Computed values

LiLaSn2 [Cmcm], r²SCAN meta-GGA geometry, axes labelled b, a, c from longest to shortest by r2SCAN + Boltzmann transport with a constant mean free path (remark: this method missed its lab check; so anisotropic that a polycrystal's value can lie far from the mean) → ordinary weak-field Hall coefficient at 295 K (negative if electron-like) (field along a) -29.9 ×10⁻¹⁰ m³/C, ordinary weak-field Hall coefficient at 295 K (negative if electron-like) (field along b) 1.89 ×10⁻¹⁰ m³/C, ordinary weak-field Hall coefficient at 295 K (negative if electron-like) (field along c) -19.5 ×10⁻¹⁰ m³/C, ordinary weak-field Hall coefficient at 295 K (negative if electron-like) (averaged over directions) -15.8 ×10⁻¹⁰ m³/C
low-density non-crystalline InGaZnO4 (mass density 5.24 g/cm³), In atom (neighbours O at 2.09, 2.11, 2.16 and 2.34 Å; nearest metal Ga at 3.05 Å; 3.05 Å from the defect) with the most spin in its sphere at an O vacancy holding one H (charge 0; as H on metal; the missing O was bonded to 1 In, 1 Ga and 1 Zn; nearest metals Ga at 1.7 Å, Zn at 1.9 Å, Zn at 2.9 Å, In at 3.1 Å and In at 3.6 Å) by HSE06 on r2SCAN geometries (remark: not checked against measurements; a learned potential made the glass; it may ionize in a larger cell; this method's Ga and In couplings were 30 to 70% too small in two measured radicals; the isotropic part lacks core polarization) → isotropic ¹¹⁵In hyperfine coupling 5091 MHz, principal ¹¹⁵In hyperfine value (smallest in size) 5021 MHz, principal ¹¹⁵In hyperfine value (middle in size) 5025 MHz, principal ¹¹⁵In hyperfine value (largest in size) 5226 MHz
tetragonal (P42/nmc) ZrO2 with La on 12.5% of the cation sites and compensating vacancies on 3.12% of the O sites, with the dopants clustered on neighbouring sites, σ = 0, Zr28La4O62 supercell by PBEsol (remark: not checked against measurements; the tetragonal cell is distorted, and is tetragonal only on average) → shortest edge of the pseudocubic cell 5.150 Å, middle edge of the pseudocubic cell 5.160 Å, longest edge of the pseudocubic cell 5.223 Å
gaseous 1,3-diisopropyltriazene (Htriaz), N atom (bonded to H, N and C), isolated, in vacuum by r2SCAN+rVV10 → bond length N-H 1.02 Å, bond length N-N 1.34 Å, bond length N-C 1.46 Å
amorphous In-Ga-Zn-O (In:Ga:Zn = 1:1:2), In atom (neighbours O at 2.09, 2.12, 2.14 and 2.20 Å; H at 1.85 Å; nearest metal Zn at 2.97 Å; 1.85 Å from the defect) at an O vacancy holding one H (charge +1; as H on metal; the missing O was bonded to 1 In, 1 Ga and 2 Zn; nearest metals Zn at 1.6 Å, In at 2.0 Å, Ga at 2.5 Å, Zn at 3.1 Å and Zn at 3.3 Å) by LAK on r2SCAN geometries (remark: such values missed their lab check, which had only other elements; a learned potential made the glass; includes a lasting rearrangement of the glass) → quadrupole coupling C_Q of ¹¹⁵In 147 MHz, field-gradient asymmetry η 0.61
PF3 on PF3-precovered Ir(111) (precoverage 2.9 nm⁻²), surface cell area 1.03 nm² by optB88-vdW//rev-vdW-DF2 (remark: the same calculation in rev-vdW-DF2 missed its lab check on clean surfaces) → adsorption energy (negative if bound) -2.13 eV, change in adsorption energy from the clean surface (positive if weaker) -0.18 eV
SiCl4/amorphous HfO2 adsorption system with a bare substrate, coverage 0.84 per nm², reacted: split into SiCl2 (on O) and 2 × Cl (on Hf), 2 Si-Cl bonds opened by HSE06-D3//r2SCAN+rVV10 (remark: not checked against measurements; one small patch, and a learned potential made the glass; other products may be lower) → reactive adsorption energy from the gas (negative if exothermic) -3.50 eV
Cu [Fm-3m], Pd on Cu's site at the 1/2⟨110⟩ edge dislocation, Burgers vector 1/2⟨110⟩, line along ⟨112⟩, glide plane (111), one defect per 8.7 Å of line by PBEsol → distance from Pd to its nearest atom (at the core) 2.5 Å, Löwdin charge of Pd (at the core) -0.20 e, distance of its best site from the core's centre 5.5 Å, excess Voronoi volume of its best site in the clean core 5.8 %
reaction H2O* + Cl* → HCl* + OH* on the Ru(0001) surface by RPBE//rev-vdW-DF2 (remark: not checked against measurements) → reaction energy (each species adsorbed separately) 1.50 eV
an O vacancy with added 2 H near the interface of amorphous HfO2 on amorphous InGaZn4O7, 1.0 Å into the amorphous HfO2 from interface 1 by HSE06 (remark: one site in one model; this method missed its lab check) → isotropic Zn-67 hyperfine coupling of the atom with the most spin (charge state +1) 308.1 MHz
H-covered Si(001)-2×1 with unrebonded SB steps, reaction SiHCl(g) + H* → SiH2Cl* (insertion in a surface bond) at a surface Si atom at a step's edge, 4.73 nm² cell by r2SCAN+rVV10 → zero-point correction to the activation barrier (from the adsorbed state) -0.02 eV, zero-point correction to the transition-state energy (relative to the separated reactants) 0.04 eV, zero-point correction to the adsorption energy before reaction 0.06 eV, zero-point correction to the reaction energy (from the separated reactants to the product) 0.12 eV
an isolated pair of neutral P and Ca atoms, lowest electronic state found, relative to the separate atoms by scalar-relativistic Hartree-Fock (remark: not checked against measurements) → interaction energy (0.15 Å apart) 10556.0 eV, interaction energy (0.2 Å apart) 6055.4 eV, interaction energy (0.25 Å apart) 3840.8 eV, interaction energy (0.3 Å apart) 2651.4 eV, interaction energy (0.35 Å apart) 1852.5 eV, interaction energy (0.4 Å apart) 1309.0 eV
HF-assisted reaction of H2O with Si(OSiH3)3-F (a fluorinated SiO2 model cluster) that breaks the Si-F bond in aqueous solution, 3 additional explicit water molecules, 1 M etchant, associative mechanism by PBE0-D3(BJ)/SMD//B3LYP-D4 (remark: this method missed its lab check) → Gibbs energy of the reactant complex relative to the separated reactants (25 °C) 27.6 kJ/mol, Gibbs energy of the intermediate relative to the separated reactants (adduct, 25 °C) 68.1 kJ/mol, Gibbs energy of the second transition state relative to the separated reactants (Si-F breaks, 25 °C) 83.4 kJ/mol, Gibbs energy of the product complex relative to the separated reactants (25 °C) 39.4 kJ/mol
V_O–H complex near the a-Al2O3/a-InGaZnO4 interface, 2.0 Å from interface 1 on the amorphous Al2O3 side by HSE06 (remark: one site in one model; the passivant doesn't stay bonded at the defect; its depth differs with its charge) → net spin moment (charge state +2) 1 μB, length of the H atom's shortest bond, to O (charge state +2) 0.985 Å, intrinsic atomic orbital (IAO) charge of the H atom (charge state +2) 0.38 e, largest Hirshfeld spin of one atom, on Al (charge state +2) 0.27 μB
encounter complex for gas-phase conversion of Ta(CH3)3Cl2 and AlH3 into TaH(CH3)3Cl and AlH2Cl by ligand exchange, multiplicity = 1 by ωB97X-D3(BJ) → Al-Cl distance (bond that the reaction forms) 3.38 Å, Al-Cl Mayer bond order (bond that the reaction forms) 0.00
4L WS2 with the stacking sequence AbA/BcB/CaC/AcA, stacking order: bottom → top, anions: uppercase by HSE06 on r2SCAN+rVV10 geometries (remark: not checked against measurements) → valence band maximum relative to the vacuum above (at Γ) -5.582 eV, share of the valence band maximum on layer 1 from the bottom 7 %, share of the valence band maximum on layer 2 from the bottom 35 %, share of the valence band maximum on layer 3 from the bottom 45 %, share of the valence band maximum on layer 4 from the bottom 13 %, conduction band minimum relative to the vacuum above (at K) -3.899 eV